First-principles data

Task: estimate the r2SCAN+SOC result for PtNiAgAl3 (space group P3m1).
Answer: DOS near EF (about ±0.4 eV) 0.335 states/eV per atom

Task: estimate the MS0 result for substitutional sulfur on the oxygen site (site 4 of 6) in triclinic P2WO8 (space group P-1) (1 out of 32).
Answer: computed max. energy gap near EF 2.174 eV and computed ε(lowest unoccupied) − ε(highest occupied) 2.174 eV

Task: estimate the HSE06 hybrid DFT result for tetragonal intermetallic Rh4Ni (space group I4/mmm).
Answer: computed electronic band gap 0.00 eV

Q: What does DFT (PBEsol) give for substitutional gallium on the tin site in tetragonal intermetallic La2Pt3Al4Sn (space group P-4m2) (1 out of 4)?
A: The DOS near EF (about ±0.4 eV) is 0.609 states/eV per atom.

Q: What does r2SCAN meta-GGA give for substitutional scandium on the calcium site (9-fold site) in trigonal Ca3Mg2Cu2As4 (calcium magnesium copper arsenide) (space group P-3m1) (1 out of 9) (remark: doubtful: the moment doesn't fit the electron count, so bands are partly filled on this k-mesh)?
A: The net spin magnetization integrated over the cell is 0.625 μB and the maximum local spin moment is 0.313 μB.

Task: estimate the r2SCAN+SOC result for Nb2WSi6 (space group C222).
Answer: formation energy -0.43 eV/atom

Q: What does PBE0 give for triclinic Na3Fe3Se6H2O22 (space group P1) (near configuration)?
A: The net spin magnetization integrated over the cell is 13 μB and the maximum local spin moment is 4.177 μB.

Q: What does r2SCAN meta-GGA give for a (010) thin film of intermetallic HfCo6Zn5 (around 12 Å thick, {110} surface in the parent cubic setting) (remark: doubtful: a missing or small moment may come from starting with too little spin, or none)?
A: The work function φ is 4.69 eV.

Task: estimate the HSE06 hybrid DFT result for the (100) surface of FrNa2AsS4 (space group I-42m) (7.2 Å film).
Answer: avg. NN distance rNN 2.461 Å, film thickness (nucleus to nucleus) 6.215 Å and shortest nearest-neighbor distance 2.139 Å

Q: What does r2SCAN meta-GGA give for monoclinic ordered Sr0.7Ca0.3 (space group C2/m)?
A: The formation energy is 0.01 eV/atom.

Q: What does r2SCAN+SOC give for the (110) surface of tetragonal intermetallic GaSnBi (space group I4mm) (film 12.2 angstroms in thickness) (remark: doubtful)?
A: The DOS near EF (about ±0.2 eV) is 0.465 states/eV per atom.

Q: What does r2SCAN+rVV10+SOC give for orthorhombic ordered SnSe0.5Te0.5 (space group Pmm2)?
A: The volume is 29.8 Å^3/atom.

Q: What does PBEsol+DMFT give for the (100) surface of ThCr2Si2-type TbFe2Ge2 (film 4.0 angstroms in thickness)?
A: The max. long-lived d moment (PM state) is 1.121 μB, the maximum short-time (τ = 0) d-shell moment is 2.026 μB and the quasiparticle mass enhancement is 2.640.

Q: What does DFT (PBEsol) give for La substituting for Ba (5-fold site) in Ba5Al5Si (space group P-6m2) (1 in 15)?
A: The substitutional energy is -0.43 eV.

Q: What does HSE03 give for the (10-10) surface of trigonal La3Bi2Se (lanthanum bismuth selenide) (space group P-3m1) (film 3.9 angstroms in thickness) (remark: doubtful)?
A: The work function φ is 2.90 eV.

Q: What does GW (G0W0@r2SCAN) give for triclinic Cd4Sn5GeO16 (space group P-1)?
A: The computed max. energy gap near EF is 2.497 eV and the computed ε(lowest unoccupied) − ε(highest occupied) is 2.497 eV.